Relaxed structures from a DFT study of As on In's site at the In core of the 90° Shockley partial in InP (F-43m)

They can include metastable forms and reference structures, such as a clean host or a free molecule. Learned potentials proposed many of the starting structures, and made any amorphous part.

The defect in the dipole's cell (AsIn287P288, charge +2), relaxed in r2SCAN:
576
Lattice="20.4103 -20.5032 0.021 22.9027 20.5032 -0.0398 0 0 16.707" pbc="T T T"
In 23.592 -16.641 0.018
In 18.692 -13.234 0.01
P 11.415 -10.665 0.024
P 18.673 -10.674 0.006
In 21.086 -9.818 0.006
P 21.139 -7.26 0.006
P 28.305 -7.274 0.001
In 8.945 -6.365 0.008
In 23.55 -6.403 0.003
In 30.703 -6.435 0.024
P 30.782 -3.869 0.01
P 37.693 -3.93 -0.002
P 23.698 -3.842 -0.001
In 3.97 -2.974 0.006
In 18.939 -2.986 0
P 3.601 -0.424 0.009
P 19.354 -0.45 -0.009
P 36.872 2.938 -0.008
P 22.07 2.989 -0.009
P 14.999 3.104 -0.006
In 17.382 3.905 0.002
In 24.489 3.867 -0.012
P 17.44 6.446 0.007
P 24.598 6.423 -0.005
P 31.88 6.363 0.038
In 12.665 7.263 -0.013
In 19.835 7.285 -0.003
In 27.019 7.269 -0.001
In 34.303 7.252 -0.006
P 12.65 9.797 -0.01
P 19.843 9.836 0.004
P 27.053 9.833 -0.007
In 15.046 10.631 0.036
In 22.239 10.698 -0.01
In 29.471 10.687 0.004
P 22.188 13.257 -0.017
P 29.439 13.257 -0.017
In 17.393 14.026 -0.003
In 24.592 14.11 -0.023
In 19.638 17.493 -0.034
In 31.863 3.782 0.112
P 15.007 13.177 0.09
In 14.554 0.593 0.207
In 33.185 -3.089 0.29
P 33.931 -0.616 0.903
In 12.066 0.597 1.495
P 36.005 -0.629 1.742
P 12.76 -3.727 1.942
In 12.674 -6.311 2.034
P 30.049 -0.499 2.007
In 25.387 0.445 1.992
In 40.863 0.45 2.026
P 11.428 3.034 2.035
In 9.062 7.295 2.044
In 23.228 17.514 2.045
P 22.87 20.064 2.021
P 17.621 -17.506 2.085
In 20.027 -16.645 2.091
P 19.912 -14.093 2.09
P 27.083 -14.056 2.07
In 15.025 -13.265 2.099
In 22.314 -13.233 2.092
P 15.035 -10.684 2.095
P 22.286 -10.681 2.088
P 29.45 -10.674 2.082
In 31.861 -9.894 2.093
In 10.209 -9.759 2.113
In 17.462 -9.823 2.097
In 24.689 -9.832 2.084
P 31.846 -7.359 2.096
P 17.519 -7.256 2.102
P 24.726 -7.277 2.085
P 10.226 -7.165 2.097
In 19.947 -6.403 2.096
In 27.123 -6.425 2.085
P 27.229 -3.868 2.077
P 5.223 -3.815 2.103
P 20.102 -3.843 2.101
In 36.515 -3.142 2.102
In 22.53 -2.972 2.084
In 29.624 -3.04 2.094
In 7.641 -2.918 2.134
In 15.291 -2.931 2.061
P 15.904 -0.441 2.122
P 22.943 -0.43 2.059
In 4.781 0.443 2.118
In 18.282 0.431 2.11
P 4.378 2.982 2.069
P 18.507 2.985 2.087
P 25.706 2.992 2.063
In 35.538 3.722 2.08
In 28.161 3.826 2.073
In 6.73 3.911 2.061
In 20.903 3.857 2.085
In 13.792 3.951 2.06
P 35.503 6.321 2.069
P 21.005 6.413 2.087
P 28.24 6.395 2.081
P 13.844 6.479 2.09
In 30.673 7.241 2.13
In 16.252 7.27 2.098
In 23.406 7.282 2.085
P 16.248 9.812 2.118
P 23.436 9.842 2.082
P 30.703 9.826 2.093
In 18.64 10.666 2.094
In 25.846 10.698 2.081
P 18.589 13.218 2.094
P 25.811 13.262 2.07
In 20.974 14.089 2.074
In 28.224 14.124 2.077
P 20.843 16.646 2.054
In 34.227 -6.538 2.225
P 7.239 -0.371 2.189
P 33.029 2.886 2.25
P 34.167 -4.001 2.411
In 32.35 0.417 2.652
P 12.324 -0.43 3.867
P 39.576 -0.435 4.045
In 28.827 0.427 4.04
In 37.089 0.429 3.987
In 11.635 -2.894 4.093
P 26.442 -0.442 4.132
In 1.136 0.437 4.142
P 14.926 2.973 4.125
P 36.847 2.972 4.147
P 7.871 3.094 4.146
In 39.284 3.841 4.126
In 10.258 3.946 4.127
P 10.258 6.481 4.125
P 24.438 16.649 4.138
In 19.641 17.528 4.131
P 21.22 -17.518 4.178
In 23.611 -16.65 4.183
P 16.274 -14.102 4.179
P 23.503 -14.101 4.179
In 18.694 -13.244 4.177
In 25.895 -13.245 4.178
P 11.415 -10.671 4.194
P 18.678 -10.685 4.178
P 25.856 -10.699 4.178
In 28.25 -9.865 4.173
In 13.831 -9.769 4.173
In 21.091 -9.828 4.178
P 21.143 -7.271 4.177
P 28.25 -7.328 4.177
P 13.861 -7.182 4.156
In 30.662 -6.59 4.19
In 16.313 -6.367 4.184
In 23.552 -6.414 4.175
In 9.024 -6.238 4.192
P 30.642 -4.069 4.167
P 23.691 -3.856 4.17
P 37.707 -3.902 4.203
P 16.433 -3.802 4.193
P 9.057 -3.624 4.195
In 3.934 -2.994 4.18
In 18.904 -2.966 4.182
In 26.095 -2.99 4.164
P 3.546 -0.447 4.158
P 19.359 -0.434 4.237
In 14.721 0.405 4.201
In 21.794 0.436 4.178
P 29.353 2.948 4.184
P 22.086 2.987 4.168
In 17.318 3.837 4.167
In 24.505 3.857 4.156
P 17.41 6.392 4.184
P 24.614 6.42 4.166
P 31.875 6.355 4.242
In 34.303 7.241 4.162
In 12.656 7.295 4.176
In 19.807 7.252 4.175
In 27.033 7.28 4.166
P 12.643 9.83 4.178
P 19.828 9.807 4.178
P 27.077 9.851 4.164
In 15.054 10.618 4.214
In 22.224 10.678 4.171
In 29.498 10.73 4.174
P 22.174 13.236 4.163
P 29.507 13.315 4.157
In 17.397 14.046 4.188
In 24.574 14.092 4.156
In 31.846 3.774 4.332
P 15.029 13.155 4.266
In 8.349 0.577 4.372
In 32.927 -3.123 4.49
P 32.251 -0.635 5.129
In 10.833 0.585 5.647
P 30.172 -0.633 5.951
P 36.123 -0.501 6.131
In 40.817 0.435 6.141
In 29.585 -3.128 6.242
In 25.356 0.459 6.249
P 11.432 3.028 6.177
In 6.739 3.891 6.25
In 13.824 3.861 6.223
In 28.126 3.856 6.246
P 13.837 6.413 6.242
In 9.064 7.287 6.219
P 25.8 13.243 6.242
In 20.972 14.094 6.248
In 28.212 14.1 6.237
P 20.835 16.653 6.224
In 23.22 17.522 6.223
P 22.853 20.073 6.183
P 17.593 -17.517 6.259
In 20.005 -16.656 6.262
P 19.899 -14.101 6.269
P 27.084 -14.07 6.278
In 15.067 -13.22 6.266
In 22.304 -13.242 6.267
P 15.051 -10.652 6.257
P 22.278 -10.689 6.27
P 29.451 -10.677 6.263
In 31.856 -9.872 6.29
In 10.212 -9.763 6.281
In 17.478 -9.813 6.262
In 24.681 -9.842 6.272
P 17.531 -7.253 6.257
P 24.712 -7.288 6.271
P 31.846 -7.336 6.301
P 10.226 -7.169 6.28
In 27.111 -6.454 6.271
In 19.956 -6.402 6.263
In 12.669 -6.303 6.266
P 27.192 -3.901 6.266
P 5.2 -3.847 6.258
P 20.108 -3.847 6.258
P 12.74 -3.715 6.272
In 22.534 -2.98 6.259
In 36.508 -3.049 6.275
In 7.604 -2.925 6.263
In 15.251 -2.919 6.302
P 6.984 -0.433 6.344
P 22.947 -0.44 6.268
In 4.617 0.435 6.283
In 18.128 0.435 6.311
P 4.37 2.987 6.255
P 18.485 2.978 6.259
P 25.687 3.003 6.256
In 20.894 3.842 6.252
In 35.633 3.846 6.276
P 20.999 6.402 6.261
P 28.23 6.417 6.263
P 35.553 6.408 6.251
In 16.234 7.25 6.273
In 23.404 7.267 6.253
In 30.66 7.268 6.307
P 16.242 9.796 6.3
P 23.432 9.828 6.256
P 30.698 9.844 6.27
In 18.636 10.649 6.267
In 25.842 10.681 6.252
P 18.594 13.2 6.267
In 34.238 -6.528 6.369
P 15.663 -0.383 6.419
P 33.215 2.942 6.431
P 34.192 -3.985 6.486
In 33.843 0.465 6.82
P 10.56 -0.446 8.032
In 29.127 0.436 8.193
In 37.356 0.404 8.165
In 23.586 -16.641 8.343
P 13.893 -7.223 8.331
P 16.489 -3.844 8.345
In 3.96 -2.98 8.348
In 26.104 -2.962 8.346
In 11.276 -2.915 8.264
P 39.744 -0.454 8.272
P 26.64 -0.434 8.263
In 1.094 0.432 8.348
In 21.761 0.44 8.337
P 36.871 2.936 8.344
P 7.941 2.984 8.315
P 22.069 2.988 8.347
P 29.388 2.978 8.312
P 15.002 3.104 8.336
In 10.294 3.92 8.256
In 17.383 3.904 8.35
In 24.487 3.866 8.343
In 39.281 3.856 8.321
P 24.598 6.421 8.349
P 10.256 6.453 8.299
In 12.661 7.258 8.323
In 34.303 7.252 8.344
P 12.649 9.794 8.341
P 27.052 9.831 8.347
In 22.237 10.694 8.345
P 22.183 13.252 8.339
P 29.44 13.254 8.336
In 24.586 14.104 8.33
P 24.455 16.663 8.313
In 19.637 17.493 8.32
P 21.203 -17.52 8.354
P 16.274 -14.089 8.359
P 23.505 -14.091 8.359
In 18.691 -13.233 8.356
In 25.901 -13.233 8.365
P 11.415 -10.665 8.372
P 18.672 -10.674 8.357
P 25.88 -10.682 8.363
In 13.84 -9.798 8.353
In 21.086 -9.818 8.355
In 28.278 -9.83 8.354
P 21.138 -7.26 8.357
P 28.305 -7.277 8.36
In 8.945 -6.362 8.372
In 16.338 -6.4 8.351
In 23.55 -6.402 8.356
In 30.703 -6.436 8.38
P 30.782 -3.87 8.365
P 37.693 -3.93 8.352
P 8.847 -3.793 8.375
P 23.698 -3.842 8.352
In 18.937 -2.986 8.353
P 3.531 -0.439 8.405
P 19.35 -0.45 8.359
In 8.2 0.429 8.407
P 17.439 6.444 8.362
P 31.88 6.363 8.392
In 19.834 7.283 8.351
In 27.018 7.267 8.354
P 19.841 9.833 8.359
In 15.044 10.63 8.386
In 29.47 10.685 8.361
P 15.006 13.176 8.443
In 17.392 14.026 8.35
In 31.863 3.782 8.466
In 33.185 -3.09 8.643
In 14.578 0.592 8.55
P 33.933 -0.617 9.254
In 12.065 0.627 9.76
P 36.006 -0.631 10.094
P 12.759 -3.706 10.289
In 25.387 0.446 10.347
P 11.438 3.047 10.335
P 17.612 -17.506 10.44
In 20.015 -16.639 10.441
P 19.902 -14.089 10.443
In 15.024 -13.265 10.449
In 22.301 -13.227 10.438
P 15.035 -10.685 10.445
P 22.282 -10.676 10.441
P 29.448 -10.702 10.439
In 31.857 -9.907 10.444
In 17.462 -9.824 10.448
In 24.685 -9.827 10.443
P 31.843 -7.37 10.45
P 24.723 -7.274 10.442
P 10.237 -7.175 10.448
In 19.947 -6.404 10.447
In 27.122 -6.426 10.441
In 12.678 -6.297 10.389
P 27.229 -3.868 10.431
In 22.529 -2.97 10.436
In 29.624 -3.042 10.449
In 15.295 -2.945 10.414
P 30.05 -0.5 10.36
P 22.944 -0.429 10.416
In 40.833 0.449 10.387
P 4.355 3.003 10.424
P 18.501 2.983 10.441
P 25.706 2.993 10.418
In 35.538 3.721 10.432
In 6.734 3.835 10.366
In 28.161 3.826 10.427
In 20.9 3.856 10.44
In 13.803 3.96 10.397
P 35.503 6.32 10.42
P 21.004 6.412 10.441
P 28.241 6.395 10.436
P 13.84 6.483 10.435
In 9.066 7.263 10.389
In 16.25 7.27 10.45
In 23.406 7.284 10.439
P 23.44 9.845 10.436
P 30.705 9.826 10.449
In 18.637 10.663 10.449
In 25.85 10.705 10.433
P 18.585 13.215 10.449
P 25.82 13.273 10.423
In 20.97 14.085 10.43
In 28.234 14.14 10.423
P 20.836 16.642 10.41
In 23.22 17.511 10.399
P 22.831 20.057 10.39
P 27.096 -14.122 10.45
In 10.215 -9.768 10.466
P 17.519 -7.257 10.453
P 5.237 -3.784 10.455
P 20.102 -3.844 10.452
In 36.513 -3.145 10.455
In 7.668 -2.922 10.523
P 15.884 -0.45 10.491
In 18.27 0.429 10.477
In 4.684 0.472 10.491
In 30.674 7.241 10.485
P 16.244 9.811 10.471
In 34.223 -6.543 10.578
P 33.029 2.885 10.603
P 7.187 -0.318 10.698
P 34.165 -4.005 10.764
In 32.352 0.415 11.004
P 12.206 -0.392 12.214
In 37.077 0.427 12.343
P 39.56 -0.439 12.408
In 28.829 0.427 12.392
In 10.273 3.861 12.427
P 21.208 -17.511 12.531
In 23.587 -16.623 12.531
P 16.269 -14.102 12.532
P 23.491 -14.083 12.532
In 25.89 -13.255 12.524
In 18.687 -13.243 12.532
P 11.419 -10.678 12.547
P 18.674 -10.684 12.531
P 25.856 -10.709 12.529
In 28.251 -9.876 12.525
In 13.834 -9.773 12.525
In 21.086 -9.827 12.531
P 21.141 -7.271 12.53
P 28.25 -7.338 12.53
P 13.866 -7.184 12.504
In 30.661 -6.596 12.543
In 16.319 -6.372 12.539
In 23.548 -6.407 12.527
In 9.034 -6.275 12.543
P 30.641 -4.073 12.521
P 23.69 -3.852 12.523
P 16.44 -3.806 12.547
P 9.096 -3.652 12.539
In 3.933 -2.993 12.532
In 18.91 -2.968 12.536
In 26.095 -2.988 12.517
In 11.655 -2.899 12.451
P 3.496 -0.454 12.521
P 26.445 -0.441 12.485
In 1.091 0.443 12.502
In 14.677 0.412 12.542
In 21.792 0.437 12.534
P 7.87 2.911 12.513
P 29.354 2.948 12.538
P 14.911 2.977 12.476
P 22.084 2.988 12.522
P 36.842 2.97 12.502
In 17.316 3.834 12.521
In 39.278 3.841 12.482
In 24.504 3.859 12.51
P 10.232 6.405 12.48
P 17.405 6.39 12.537
P 24.615 6.423 12.52
In 34.306 7.236 12.516
In 12.634 7.261 12.521
In 19.805 7.251 12.529
In 27.033 7.284 12.52
P 12.627 9.8 12.531
P 19.829 9.806 12.532
P 27.079 9.857 12.518
In 22.225 10.678 12.525
In 29.498 10.733 12.527
P 22.177 13.236 12.517
P 29.507 13.324 12.509
In 17.388 14.037 12.542
In 24.577 14.093 12.509
P 24.439 16.65 12.492
In 19.633 17.524 12.486
P 37.7 -3.909 12.558
P 19.356 -0.435 12.596
As 8.313 0.58 12.614
P 31.876 6.354 12.596
In 15.039 10.602 12.566
P 15.02 13.142 12.619
In 31.846 3.773 12.686
In 32.926 -3.127 12.844
P 32.252 -0.637 13.482
P 30.173 -0.634 14.303
In 11.274 0.614 14.291
P 7.084 -0.319 14.437
P 36.12 -0.503 14.49
In 40.805 0.435 14.5
P 22.841 20.072 14.548
P 17.591 -17.516 14.613
In 20.002 -16.653 14.621
P 19.893 -14.099 14.624
P 27.093 -14.107 14.604
In 15.066 -13.222 14.622
In 22.294 -13.237 14.626
P 15.051 -10.654 14.61
P 22.273 -10.685 14.623
P 29.45 -10.697 14.613
In 31.853 -9.882 14.644
In 10.217 -9.774 14.636
In 17.478 -9.815 14.619
In 24.675 -9.835 14.615
P 17.533 -7.256 14.613
P 24.709 -7.283 14.619
P 10.235 -7.18 14.634
In 27.11 -6.454 14.621
In 19.957 -6.404 14.618
In 12.679 -6.317 14.616
P 27.192 -3.901 14.617
P 5.235 -3.793 14.611
P 20.11 -3.85 14.613
P 12.757 -3.723 14.62
In 29.584 -3.128 14.594
In 36.504 -3.051 14.629
In 22.535 -2.979 14.614
In 7.659 -2.914 14.56
P 22.952 -0.44 14.618
In 4.625 0.478 14.574
In 25.359 0.46 14.601
P 4.354 3.013 14.599
P 18.48 2.98 14.614
P 25.688 3.005 14.609
P 11.421 3.097 14.559
In 20.892 3.844 14.606
In 35.631 3.845 14.632
In 6.732 3.854 14.635
In 13.861 3.887 14.586
In 28.127 3.857 14.598
P 13.831 6.427 14.6
P 21.001 6.405 14.614
P 28.23 6.418 14.616
P 35.552 6.406 14.607
In 9.068 7.266 14.576
In 16.236 7.253 14.626
In 23.407 7.274 14.607
P 23.441 9.837 14.61
P 30.699 9.844 14.622
In 18.635 10.649 14.619
In 25.852 10.697 14.606
P 18.593 13.199 14.62
P 25.82 13.266 14.594
In 20.971 14.094 14.601
In 28.234 14.132 14.594
P 20.834 16.653 14.577
In 23.219 17.523 14.577
P 31.843 -7.344 14.654
In 34.235 -6.533 14.722
In 15.268 -2.917 14.657
In 18.112 0.437 14.663
In 30.661 7.267 14.66
P 16.239 9.797 14.652
P 34.189 -3.989 14.84
P 15.632 -0.372 14.761
P 33.214 2.94 14.785
In 33.841 0.464 15.177
P 10.543 -0.485 16.436
In 29.128 0.436 16.546
In 37.356 0.406 16.523
In 11.293 -2.977 16.62
P 39.743 -0.454 16.633
P 26.641 -0.434 16.616
P 21.211 -17.521 16.704
P 16.274 -14.089 16.715
P 23.507 -14.091 16.707
In 25.898 -13.224 16.69
P 25.879 -10.675 16.696
In 13.842 -9.803 16.707
In 28.278 -9.827 16.699
P 13.897 -7.23 16.684
In 16.339 -6.399 16.706
P 8.847 -3.791 16.702
P 16.491 -3.843 16.703
In 26.104 -2.962 16.698
In 1.14 0.432 16.681
In 21.765 0.441 16.684
In 8.182 0.47 16.684
P 7.932 3.013 16.695
P 29.388 2.978 16.665
In 10.29 3.933 16.689
In 39.283 3.856 16.678
P 10.257 6.462 16.667
P 24.465 16.671 16.662
